First-principles data

Calculations on the Cu-In pair (Cu_i–In_Hf) in monoclinic hafnium(IV) oxide (charge +1, spin 1/2, about C1 symmetry, nucleus: O with 1 Cu at 1.90 Å, 2 Hf at 2.09 to 2.17 Å and 1 In at 2.25 Å, 1.9 Å from the atom with the most spin) with r2SCAN on HSE06 geometries yield a nuclear quadrupole coupling constant of ¹⁷O of -3.38 MHz and a local spin population from Voronoi analysis of 0.106 electrons.
With r2SCAN on HSE06 geometries, we obtain for Os on Zr's site in monoclinic ZrO2 in P21/c (charge +1, spin 3/2, about C1 symmetry, nucleus: O with 1 Os at 1.94 Å and 2 Zr at 2.12 to 2.13 Å, 1.94 Å from the atom with the most spin) a nuclear quadrupole coupling constant of ¹⁷O of -3.91 MHz and a local spin population from Voronoi analysis of 0.117 electrons.